transition-state theory on optB88-vdW//r2SCAN+rVV10 run on amorphous SiO2 with 4.1 OH per 100 Å² of surface, reaction Mo(cht)(CO)3 → Mo(cht)(CO)2* + CO (Mo(cht)(CO)3 = tricarbonyl(cycloheptatriene)molybdenum) at a full inhibitor layer of acetic acid (bound by AcOH + OH* → C2H3O2* + H2O; 3.4 per nm²), 1.45 nm² cell, gas at 10 Pa (remark: not checked against measurements; a spectator ligand has slipped on or left its metal; a structure isn't fully relaxed; from a constrained structure, not a true saddle; one patch of a glass that a learned potential made; the separated products may be too high; the slab has a lower form; with estimated vibrations) finished: log10 of the net rate per site in s⁻¹ at 150 °C, ignoring competing reactions = -17.2, log10 of the net rate per site in s⁻¹ at 250 °C, ignoring competing reactions = -14.1, log10 of the net rate per site in s⁻¹ at 350 °C, ignoring competing reactions = -12.0
ωB97X-D3(BJ) run on TS(TaCl5 + SiHCl3 → Ta(SiCl3)Cl4 + HCl, gas-phase silylation), singlet path finished: r_Ta–Cl (breaking bond) = 2.76 Å, MBO of the breaking Ta–Cl bond = 0.46, r_H–Si (breaking bond) = 1.91 Å, MBO of the breaking H–Si bond = 0.20, r_Ta–Si (forming bond) = 2.73 Å, forming-bond Ta-Si Mayer BO = 0.64
r²SCAN run on near-interface oxygen vacancy at Al2O3/4H-SiC(0001), 4.3 Å into the amorphous Al2O3 from interface 2, the C face, (000-1), of 4H-SiC against Al2O3, at a site bonded to 3 Al, Fermi level at the VBM of 4H-SiC, against O2 molecules (remark: one site in one model; not converged with the cell's size; a lower structure may be missing; not checked against measurements) finished: formation energy, charge state +2 = 3.58 eV
scalar-relativistic MP2 run on isolated neutral Cd–Sn atom pair, lowest electronic state found, relative to the separate atoms (remark: not checked against measurements) finished: energy relative to the separated atoms at R = 0.9 Å = 426.2 eV, energy relative to the separated atoms at R = 1 Å = 277.2 eV, energy relative to the separated atoms at R = 1.1 Å = 181.5 eV, energy relative to the separated atoms at R = 1.2 Å = 117.0 eV, energy relative to the separated atoms at R = 1.3 Å = 75.12 eV, energy relative to the separated atoms at R = 1.4 Å = 48.37 eV
r²SCAN run on amorphous oxide of In and Zn in the atomic ratio 1:1, O atom (of a hydroxyl; neighbours In at 2.12 Å (which has 5 O), In at 2.16 Å (5 O), Zn at 2.46 Å (5 O); H at 1.040 Å; 1.04 Å from the defect) at interstitial H (charge +1; as a hydroxyl; nearest metals Zn at 2.4 Å, In at 2.5 Å, Zn at 2.6 Å, In at 2.7 Å and Zn at 2.7 Å) (remark: not checked against measurements; a learned potential made the glass; includes a lasting rearrangement of the glass; without the cell's charged background, about 0.2 eV higher per unit of positive charge; with the core hole its sign may differ) finished: initial-state ΔBE(O 1s) vs. the O mean in the defect-free film = 0.25 eV, initial-state contribution to the O 1s binding energy shift, referenced to the same atom with no defect present = 0.78 eV
B2GP-PLYP-D3(BJ)//ωB97X-D3(BJ) run on gaseous AlBr3(py), name: tribromo(pyridine)aluminium (remark: not checked against measurements) finished: IE_v = 9.59 eV, adiabatic ionization potential = 9.00 eV, vertical EA = 0.84 eV, electron affinity (adiabatic) = 1.33 eV, vertical electron detachment energy of the anion = 1.61 eV
RPBE on rescaled r2SCAN geometries run on NiAl (space group Pm-3m, no. 221), unsupported nanowire of diameter 1.07 nm with its axis along [111], made, 38 atoms per repeat, as Al19Ni19 (remark: not checked against measurements) finished: excess energy with respect to bulk at 0 K = 0.469 eV/atom, energy relative to bulk, normalised to the nominal surface area (T = 0 K) = 1.65 J m-2
rev-vdW-DF2 run on cleavage of hydrogen from surface-bound SiHI2, with SiI2 and H both staying adsorbed, on C54-TiSi2(111) terminated by silicon finished: length of the breaking Si-H bond in the transition state = 2.27 Å, imaginary frequency of the transition state (magnitude, rigid slab) = 110 1/cm, net atomic Bader charges summed over the adsorbate in the transition state = -0.79 e, ΔZPE‡ (forward) = -0.05 eV
r2SCAN+rVV10 run on wurtzite AlN with In on 8.33% of the cation sites and Lu on 8.33% of the cation sites, stress-free, one quasi-random Al40In4Lu4N48 cell, single domain (remark: this method missed its lab check) finished: piezo coefficient d33 = 6.7 pm/V, piezo coefficient d31 = -2.8 pm/V, piezo coefficient d15 = -3.3 pm/V, effective piezoelectric coefficient d33,f of a clamped film along c = 4.75 pm/V
detailed balance with unit sticking on rev-vdW-DF2 run on CHCOH/Cu(111) adsorption system (remark: this method missed its lab check on binding energies) finished: log10 k_des(200 °C) in s⁻¹ = -2.3, log10 k_des(300 °C) in s⁻¹ = 1.1, log10 k_des(400 °C) in s⁻¹ = 3.6
transition-state theory with Eckart tunneling on PBE0-D3(BJ)//ωB97X-D3(BJ) run on gas-phase protolysis Rh(C2H4)2(acac) + HCOOH → Rh(C2H4)2(HCOO) + Hacac, Hacac: acetylacetone (enol), acac: acetylacetonate (remark: the same calculation in ωB97M-V missed its lab check on rates) finished: log10 of the high-pressure-limit rate constant (cm³ molecule⁻¹ s⁻¹) at 100 °C = -14.3, log10 of the high-pressure-limit rate constant (cm³ molecule⁻¹ s⁻¹) at 200 °C = -14.1, log10 of the high-pressure-limit rate constant (cm³ molecule⁻¹ s⁻¹) at 300 °C = -14.1, log10 of the high-pressure-limit rate constant (cm³ molecule⁻¹ s⁻¹) at 400 °C = -14.1
ωB97M-V//ωB97X-D3(BJ) run on reaction HN3(g) → N2H(g) + N(g), parent molecule: hydrazoic acid (remark: not checked against measurements) finished: bond dissociation energy at 0 K = 4.36 eV
RPBE//r2SCAN+rVV10 run on otherwise clean Si(001)-(2×1) with one Sb substituent in the nearest equivalent top site unbonded to the site, reaction H* + H* → H2(g) (recombinative desorption) at neighbouring atoms of two dimers in one row (Si-H and Si-H), 2.36 nm² cell (remark: not checked against measurements; a bare dimer is flat rather than buckled in some state; includes a rearrangement after desorption) finished: product desorption energy = -0.50 eV
a mean-field microkinetic model on r2SCAN+rVV10//rev-vdW-DF2 (worse than guessing on published processes) run on thermal ALD of TaSi2 on Si-terminated TaSi2(10-12) from TaCp(CO)4, then Si2Cl6, then H2, doses: 10 Pa for 2 s then 100 Pa for 10 s then 100 Pa for 10 s, with 5 s purges (remark: this model missed its lab check; the model has no sink for the precursor's carbon, so any that stays limits growth; saturation is unsure, as dense layers rebuild the surface; no growth of TaSi2, with solid SiC favoured; that may be false, as this functional puts deposition too far uphill) finished: net number of Si atoms deposited per unit area per cycle at 100 °C = 0.00 atoms/nm², net number of Ta atoms deposited per unit area per cycle at 100 °C = 0.00 atoms/nm², net number of Si atoms deposited per unit area per cycle at 200 °C = 0.00 atoms/nm², net number of Ta atoms deposited per unit area per cycle at 200 °C = 0.00 atoms/nm², net number of Si atoms deposited per unit area per cycle at 300 °C = 0.00 atoms/nm², net number of Ta atoms deposited per unit area per cycle at 300 °C = 0.00 atoms/nm²
rev-vdW-DF2//r2SCAN+rVV10 run on hydroxylated β-Ga2O3(010), with 5.8 terminal OH and 5.8 bridging OH per nm², after replacing 5.8 OH per nm² by Cl, 1.37 nm² cell finished: shift of the vacuum level from the unmodified surface, relative to the potential deep in the slab = 1.29 eV
detailed balance with unit sticking on optB88-vdW//rev-vdW-DF2 run on cyclo[CH2CH2CH2CH2CHCH] adsorbed on Si-terminated tetragonal MoSi2(112) (remark: the same calculation in rev-vdW-DF2 missed its lab check on binding energies) finished: log10 k_des(200 °C) in s⁻¹ = 4.9, log10 k_des(300 °C) in s⁻¹ = 7.1, log10 k_des(400 °C) in s⁻¹ = 8.7